Calculated properties

r2SCAN run on OsSi in Pm-3m, free-standing 0.48 nm diameter [110] nanowire, 6 atoms per repeat, as Os3Si3 (remark: this method missed its lab check on elements' work functions; partly reconstructed from the ideal cut; counted from a Fermi level inside its gap) finished: Φ = 4.56 eV
r2SCAN run on RuTi in Pm3̄m, vacancy-assisted Na migration, on Ti's site, paired with a vacancy of Ti, rich limits set by the pure elements or spontaneous vacancies, ignoring other compounds (remark: this method missed its lab check; may not be converged with the cell's size; an upper bound; diffusion in real samples may be far faster) finished: activation energy of diffusion with equilibrium vacancies, Ru-rich = 5.01 eV, activation energy of diffusion with equilibrium vacancies, Ti-rich = 6.71 eV
LAK on r2SCAN geometries run on amorphous In-Ga-Zn-O (In:Ga:Zn = 1:4:1), O atom (bonded to 3 Ga; 2.95 Å from the defect) at interstitial H (charge +1; as a hydroxyl; nearest metals Ga at 2.4 Å, Ga at 2.4 Å, Ga at 2.8 Å, Zn at 2.9 Å and Ga at 3.0 Å) (remark: such values missed their lab check; a learned potential made the glass) finished: C_Q(¹⁷O) = 6.33 MHz
PBEsol on HSE06 geometries run on wurtzite ZnO, N at the O position next to S at the O position, charge 0, spin 1/2, about Cs symmetry, nucleus: O with 4 Zn at 1.96 to 1.98 Å, 6.26 Å from the atom with the most spin, mean of 2 alike finished: isotropic ¹⁷O hyperfine constant A_iso = -1.73 MHz, A_dip(¹⁷O) (A∥ = A_iso + 2A_dip) = -2.20 MHz, ¹⁷O quadrupolar coupling constant CQ = -0.66 MHz, spin-up minus spin-down electron count in the atom's Voronoi cell = 0.013 electrons
RPBE on rescaled rev-vdW-DF2 geometries run on Ti(0001) with one Ti atom 2.2 Å below the surface replaced by Pd (remark: the same calculation in rev-vdW-DF2 missed its lab check on pure metals; magnetic, but relaxed without spin) finished: Pd_Ti defect formation energy with chemical potentials from solid Pd and solid Ti = -0.56 eV, E_seg (vs. equivalent site 4.5 Å deep, negative when this site is preferred) = 0.35 eV
binary-encounter-Bethe (BEB) theory on G0W0 levels//ωB97X-D3(BJ) run on gaseous AlH2(AsH3), name: (arsine)dihydridoaluminium (remark: not checked against measurements) finished: incident electron energy at maximum ionization cross section = 52 eV
ωB97M-V//ωB97X-D3(BJ) run on gaseous MnCp(CO)(OH2), name: aqua(carbonyl)(cyclopentadienyl)manganese (remark: not checked against measurements; a ground state's spin is unsure) finished: vertical IP = 6.03 eV, AIE = 5.43 eV
RPBE//rev-vdW-DF2 run on atomic H adsorbed on Al/Co-terminated CoAl(110) precovered with 5.5 AlCl per nm², 0.91 nm² cell (remark: the same calculation in rev-vdW-DF2 missed its lab check on clean surfaces) finished: H₂(g)-referenced formation energy = -0.64 eV, change in adsorption energy relative to the clean surface (positive = weaker binding) = -0.04 eV
rev-vdW-DF2//r2SCAN+rVV10 run on bulk MnCl2 in R-3m, etch reaction MnCl2(s) + 2 HNMe2(g) → Mn(NMe2)2(g) + 2 HCl(g) (remark: only r2SCAN+rVV10 has a lab check's verdict) finished: overall reaction energy per removed atom = 4.28 eV
optB88-vdW//rev-vdW-DF2 run on dissociation of Mo(PF₃)₄* into Mo(PF₃)₃* and PF₃* on Mo/N-terminated β-Mo₂N(001) (remark: the same calculation in rev-vdW-DF2 missed its lab check) finished: energy barrier for the surface reaction from the adsorbed initial state = 0.08 eV
transition-state theory on HSE06-D3(BJ)//r2SCAN+rVV10 run on (101)-oriented alpha-cristobalite SiO₂ with a silanol number of 4.9 OH/nm2 (all single silanols), reaction O-Sn(NMe2)3* + H2 → O-SnH(NMe2)2* + HNMe2 (co-reactant's ligand exchange; following O-H* + Sn(NMe2)4 → O-Sn(NMe2)3* + HNMe2; the grafted Sn is bonded to one O of the surface), 1.63 nm² cell (remark: r2SCAN+rVV10 missed its lab check on barriers) finished: log_10 r for barrier crossing from the gas phase (r in s⁻¹ per unoccupied site, p = 1 Torr, T = 100 °C) = -6.4, log_10 r for barrier crossing from the gas phase (r in s⁻¹ per unoccupied site, p = 1 Torr, T = 200 °C) = -4.2, log_10 r for barrier crossing from the gas phase (r in s⁻¹ per unoccupied site, p = 1 Torr, T = 300 °C) = -2.8, log_10 r for barrier crossing from the gas phase (r in s⁻¹ per unoccupied site, p = 1 Torr, T = 400 °C) = -1.9
HISS + one-dimensional multiphonon theory with HSE06 coupling run on beta-Si₃N₄, H interstitial defect next to a H interstitial defect, net spin 0 μB at charge +2 and 1 μB at charge +1 (remark: one charge is never the lowest (negative U); the pair isn't bound at some charges; one vibration describes it poorly; such values missed their lab check badly, and real capture can be far faster) finished: direct MPE hole capture cross section at 300 K (initial charge +1) = 2.7e-20 cm²
HSE06 run on tetragonal SrTiO₃ in I4/mcm, Re at the Ti position, net spin 0 μB at charge +3 and 1 μB at charge +2 (remark: depends on the cell's size; may include a distortion of the host itself) finished: ΔQ in the one-dimensional configuration coordinate diagram (+3/+2) = 1.72 amu^½ Å, largest atom displacement on changing charge state, +3/+2 = 0.09 angstrom
RPBE on r2SCAN+rVV10 geometries run on a shorted capacitor of polar (Pca21) ZrO2 (001) between V(110) electrodes, 8 cation planes thick, bcc V strained to fit the film, abrupt single-domain model, polarization counted from cubic fluorite (remark: the same calculation in HSE06 missed its lab check; a band edge is near the Fermi level in r2SCAN+rVV10, so carriers may spill into the film; electrons in the film probably pin an interface's barrier) finished: Φn (P pointing toward the interface) = 0.24 eV
PBEsol on HSE06 geometries run on bixbyite In₂O₃ in Ia3̄, N at the O position next to an In-site vacancy, charge +1, spin 1/2, on the In site with 6 O at a mean 2.19 Å, about C1 symmetry, nucleus: In with 6 O at 2.14 to 2.25 Å, 3.0 Å from the atom with the most spin (remark: this charge is never the stable one; rough, as it's sensitive to the k-mesh; the isotropic part lacks core polarization) finished: A_iso(¹¹⁵In) = 120 MHz, anisotropic ¹¹⁵In hyperfine interaction constant b (A∥ = a + 2b) = 6.65 MHz
PBEsol ΔSCF on r2SCAN+rVV10 geometries run on hydroxylated α-Al₂O₃ (0001) facet with bridge-bonded OH at a surface concentration of 15.3/nm², C atom (in a molecule with no bond to the surface; bonded to 2 H, N and C; one of 2 alike) of intact adsorbed SiMe3(NEt2), coverage 0.73 per nm² (remark: not checked against measurements) finished: core-level C 1s binding-energy shift (relative to C bonded to 2 H, N and C in gaseous SiMe3(NEt2)) = -1.13 eV
RPBE//r2SCAN+rVV10 run on (112̄0)-oriented α-AlF₃, ligand transfer F* + HI → I* + HF, which hands I to a top Al atom (originally bonded to 5 F), 1.39 nm² cell (remark: not checked against measurements) finished: adsorption energy before reaction (negative if bound) = -0.04 eV, overall reaction energy, separated reactants to separated products = 0.57 eV, E(adsorbed products) − E(separated reactants) = 0.04 eV, E_des of the gaseous product = 0.53 eV
r2SCAN run on RhAl in Pm-3m, Ga on Al's site finished: Bader charge on Ga = 0.60 e, Ga magnetic moment = 0 μ_B, relaxation volume = 0.6 Å3, nearest Ga–Rh separation = 2.58 angstrom, nearest Ga–Al separation = 2.99 angstrom
HSE06 ΔSCF on r2SCAN+rVV10 geometries run on clean Ge(100)-p(2×2) with buckled dimers, Al atom (bonded to 3 C, and to 2 Ge of the surface) of intact adsorbed AlMe3, coverage 0.78 per nm² (remark: its lab check passed, but had no case like this; its calibration, in a metal, may not carry over; at best metastable, as a reacted form is lower) finished: Al 2p3/2 core-level binding energy (CLBE, from the surface's pre-adsorption vacuum level, aligned to one measured peak) = 78.36 eV
PBE0-D3(BJ)//ωB97X-D3(BJ) run on ligand redistribution InHCl₂(g) + BH₃(g) → InH₂Cl(g) + BH₂Cl(g) (remark: not checked against measurements) finished: ΔrH(298 K) = 4.2 kJ/mol
harmonic transition-state theory on r2SCAN+rVV10//rev-vdW-DF2 run on the reaction SiHCl3* → SiHCl2* + Cl* on Si-terminated tetragonal WSi2(112) precovered with 4.0 N(CH3)2 per nm², 1.24 nm² cell (remark: the same calculation in rev-vdW-DF2 missed its lab check on clean surfaces' barriers; the barrier may be too low, as DFT didn't follow the whole path) finished: log10(k1/s⁻¹), forward step, T = 200 °C = 1.8, log10(k1/s⁻¹), forward step, T = 300 °C = 3.8, log10(k1/s⁻¹), forward step, T = 400 °C = 5.2, log10 kb (s⁻¹ per site, unit coverages) at 300 °C = -1.9, log10 of the reactive sticking coefficient at 300 °C, neglecting site blocking by the layer = -9.1
r2SCAN with a full core hole run on low-density amorphous InGaZnO₄ (4.75 g/cm³), O atom (neighbours In at 2.06 Å (which has 4 O), In at 2.16 Å (5 O), Zn at 2.16 Å (4 O), In at 2.34 Å (6 O); 2.42 Å from the defect) at an O vacancy (charge +2; the missing O was bonded to 2 In and 2 Zn; nearest metals Zn at 1.9 Å, Zn at 2.3 Å, In at 2.3 Å, In at 3.0 Å and Zn at 3.3 Å), 1 eV broadening, energy scale calibrated to ZnO's measured peak (remark: not checked against measurements; a learned potential made the glass; the structure isn't a minimum in HSE06; includes a lasting rearrangement of the glass) finished: O K-edge absorption intensity at the top of peak 1 of 2 (as a cross section) = 1.01 Mb, O K-edge XANES peak height (absolute cross section, 2nd of 2 peaks) = 0.69 Mb
r2SCAN run on RuSi in Pm3̄m, Na interstitial defect (remark: not checked against measurements; it pushes an atom of Si off its site) finished: dissolution energy of Na, referenced to bulk Na = 7.45 eV
harmonic transition-state theory on r2SCAN+rVV10//rev-vdW-DF2 run on reaction Ru(Me-amd)2(CO)2* → Ru(Me-amd)2(CO)* + CO* on Al-terminated RuAl(100) precovered with 4.3 C2H5 per nm², 1.61 nm² cell, Me-amd: N,N'-dimethylacetamidinate (remark: the same calculation in rev-vdW-DF2 missed its lab check on clean surfaces' barriers; may be too fast, as any rise to the separated fragments isn't counted) finished: log10(k1/s⁻¹), forward step, T = 200 °C = -9.7, log10(k1/s⁻¹), forward step, T = 300 °C = -6.7, log10(k1/s⁻¹), forward step, T = 400 °C = -4.5, log10 of the reactive sticking coefficient at 300 °C, neglecting site blocking by the layer = -17.3